Computed values

Calculations on the reaction NH3 → NH2* + H* (dissociative adsorption) on Cu(110) surface, no adsorbates or surface termination groups (1.08 nm² surface cell) with r²SCAN+rVV10 yield a net Bader charge of the reacting N atom at the saddle point of -1.07 e and a net Bader charge of the reacting H atom at the saddle point of 0.02 e.
With r²SCAN+rVV10, we obtain for the reaction N-H* + GeMe4 → N-GeMe3* + CH4 (first ligand exchange) on (0001) face of β-Si₃N₄ bearing 6.0 NH₂ and 6.0 NH per 100 Å² (1.50 nm² supercell) (remark: charges from the smooth valence density) a q_Bader(reacting N) at the TS of -1.70 e, a q_Bader(reacting H) at the TS of 0.48 e, a q_Bader(reacting Ge) at the TS of 1.67 e and a q_Bader(reacting C) at the TS of -0.36 e.
Calculations on the reaction GaCl3(g) + NH2* → NH(GaCl2)* + HCl(g) (exchange with a surface group; the two bonds swap partners) at a surface Al atom on otherwise uncovered (10-10) surface of AlN (adjacent N-H group, surface supercell of 1.23 nm²) with r²SCAN+rVV10 (remark: the reference surface relaxed to a lower form; the saddle covers only part of the step; the surface rearranged as it relaxed) yield a net Bader charge of the reacting N atom at the saddle point of -1.72 e, a net Bader charge of the reacting H atom at the saddle point of 0.40 e, a net Bader charge of the reacting Ga atom at the saddle point of 1.65 e and a net Bader charge of the reacting Cl atom at the saddle point of -0.54 e.